{"compound": "Sn2PtS6", "system": "ultrathin sheet", "method": "DFT (LDA)", "remark": "doubtful: it includes the strain energy of another functional's geometry", "formation enthalpy [eV atom⁻¹]": -0.50}
{"compound": "BaAuCu2", "space_group": "R-3m", "method": "PET-OMat-S (machine-learned potential)", "Hill shear modulus [GPa]": 13.36, "polycrystalline Young's modulus (Hill) [GPa]": 36.79, "single-crystal elastic constant C11 [GPa]": 102.4, "single-crystal elastic constant C12 [GPa]": 72.92, "single-crystal elastic constant C13 [GPa]": 19.30, "single-crystal elastic constant C33 [GPa]": 61.04}